compound	space group	case	measured	functional	remark	result
rhombohedral SnCd2Pb2Se5	R-3m	(11-20) surface plane, 4.2 Å thin film	-	DFT-LDA	-	electron affinity 3.67 eV
orthorhombic Bi3AsS6	Cmc21	tellurium on the sulfur site (Te(S)) (next to 1 As and 3 Bi), 1 of 24 replaced	-	HSE06 hybrid DFT	-	lattice constant a 10.89 Å; lattice constant b 14.06 Å; lattice constant c 7.145 Å; mean distance from the doped site to its 4 nearest neighbours 3.101 Å; change in volume per atom 3.480 %
trigonal HgCd2S3	P3m1	neutral cadmium vacancy (V(Cd)) (site 2 of 2), periodic cell with 24 atoms	-	GGA-PBEsol	doubtful: the moment doesn't fit the electron count, so bands are partly filled on this k-mesh	net spin moment of the cell 0.998 μB; largest spin moment on one atom 0.117 μB
orthorhombic Pt2FeZr5	Pbam	(010) surface plane, 10.3 Å thin film	-	GGA-PBEsol	-	density of states within about 0.2 eV of the Fermi level 1.017 states/eV per atom
orthorhombic GaAl3IrCo3	Pmmm	-	-	PET-OMat-S (machine-learned potential)	-	energy of formation -0.60 eV per atom
tetragonal Ga4InIrY	P4/mmm	neutral iridium vacancy (V(Ir)), 28-atom supercell, elemental reference states	-	mBEEF	doubtful: it includes the strain energy of another functional's geometry	defect formation energy 3.20 eV
orthorhombic AlIn3P3As	Pmm2	neutral arsenic vacancy (V(As)), periodic cell with 32 atoms	-	r2SCAN+D4	-	net spin moment of the cell 0.969 μB; largest spin moment on one atom 0.061 μB
trigonal GaInNi4Zr2	P-3m1	(10-10) surface plane, 10.8 Å thin film	-	r2SCAN meta-GGA	-	density of states within about 0.2 eV of the Fermi level 0.638 states/eV per atom
hexagonal GaPt2Mg	P63/mmc	neutral interstitial platinum (Pt(i)), periodic cell with 32 atoms	-	DFT-LDA	-	density of states within about 0.4 eV of the Fermi level 0.362 states/eV per atom
trigonal Co8HfMg3	P3m1	gold on the cobalt site (Au(Co)) (site 2 of 4), 1 of 24 replaced	-	GGA-PBEsol	-	density of states within about 0.4 eV of the Fermi level 1.096 states/eV per atom; spin polarisation near the Fermi level -44.09 %; net spin moment of the cell 25.65 μB; largest spin moment on one atom 1.389 μB
orthorhombic GaAu5CaGe	Imm2	-	-	r2SCAN meta-GGA	doubtful: the cell and its end members may not have kept one structure	energy of mixing from CaAu5Ga2 and CaAu5Ge2 in the Immm structure 0.564 meV/atom
cubic AuCo3N	Pm-3m	neutral cobalt vacancy (V(Co)), 35-atom supercell, elemental reference states	-	GGA-PBEsol	-	defect formation energy 0.83 eV
monoclinic W4Ta2Ti	C2/m	-	-	PET-MAD-S 1.6 (machine-learned potential)	-	lowest optical phonon at the zone centre (negative if imaginary) 94.92 cm⁻¹
rhombohedral Au6BaSi8	R-3	neutral neon interstitial (Ne(i)), periodic cell with 30 atoms	-	TM	-	density of states within about 0.4 eV of the Fermi level 0.334 states/eV per atom
K2PdS2	Cmc21	(010) surface, 17.2 Å film	-	r2SCAN meta-GGA	-	electron affinity 2.84 eV
ZrAu3	Pmmn	neutral Au interstitial, 32-atom cell	-	optB88-vdW	-	density of states within about 0.4 eV of the Fermi level 0.409 states/eV per atom
orthorhombic Al5Ru6W	Cmmm	(010) surface plane, 12.7 Å thin film	-	MGGAC	-	work function 4.78 eV
orthorhombic AgUCsSe3	Cmcm	-	-	HSE06 hybrid DFT	-	density of states within about 0.4 eV of the Fermi level 0.000 states/eV per atom; largest spin moment on one atom 1.952 μB
hexagonal Cd3Gd	P63/mmc	-	-	HISS	-	density of states within about 0.4 eV of the Fermi level 0.423 states/eV per atom; spin polarisation near the Fermi level -7.70 %; largest spin moment on one atom 7.248 μB
FeIr4Al3	P4/mmm	-	-	HSE06 hybrid DFT	-	density of states within about 0.4 eV of the Fermi level 0.289 states/eV per atom; spin polarisation near the Fermi level -14.99 %; largest spin moment on one atom 3.725 μB
HgTeSe2	-	2D slab	-	GGA-PBEsol	-	ionization potential 5.50 eV
monoclinic InAl5Co8Mn2	P2/m	-	-	SevenNet-0 (machine-learned potential)	-	shear modulus (Hill average) 58.74 GPa; Young's modulus (Hill average) 157.4 GPa; highest zone-centre vibration of the computed cell 314.1 cm⁻¹; energy of mixing from MnCo4In3 and MnCo4Al3 in the R-3m structure 26.94 meV/atom; Poisson's ratio (Hill average) 0.340; longitudinal speed of sound in a polycrystal 5.816 km/s
rhombohedral GeBi2Te4	R-3m	-	band gap 0.19 eV (trigonal)	DD-r2SCANH	-	calculated widest gap near the Fermi level 0.930 eV; calculated gap between filled and empty levels 0.930 eV
monoclinic Pb2SeO4F2	C2/c	phosphorus on the oxygen site (P(O)) (site 1 of 2), 1 of 16 replaced	-	r2SCAN meta-GGA	-	net spin moment of the cell 1 μB; largest spin moment on one atom 0.446 μB
tetragonal Ga6AuLa	P4/mmm	-	-	GGA-PBEsol	-	volume 19.5 Å³ per atom
TaMoTe4	Pmn21	sheet, 1 layer	-	DFT-LDA	doubtful: it includes the strain energy of another functional's geometry	energy of formation -0.26 eV per atom
HfRhNiSn	F-43m	(110) surface, 9.0 Å film	-	HSE06 hybrid DFT	-	calculated band gap 0.00 eV
cubic Ru3ZrC	Pm-3m	yttrium on the zirconium site (Y(Zr)), 1 of 8 replaced	-	r2SCAN meta-GGA	-	substitution energy 0.36 eV
tetragonal Hf3Sr2BaO9	P4/mmm	neutral hafnium vacancy (V(Hf)) (site 2 of 2), periodic cell with 30 atoms	-	B3LYP	-	calculated widest gap near the Fermi level 3.444 eV; calculated gap between filled and empty levels 1.107 eV; net spin moment of the cell 4 μB; largest spin moment on one atom 0.636 μB
rock-salt BaTe	Fm-3m	-	bulk modulus 29.4 GPa (high-pressure x-ray diffraction)	GGA-PBEsol	-	bulk modulus 32 GPa
NpO2	Fm-3m	Ta substituting for Np, 1 in 8	-	GGA-PBEsol	-	net spin moment of the cell 22 μB; largest spin moment on one atom 2.829 μB
hexagonal NiPdCo4	P-6m2	-	-	r2SCAN meta-GGA	-	lowest optical phonon at the zone centre (negative if imaginary) 72.50 cm⁻¹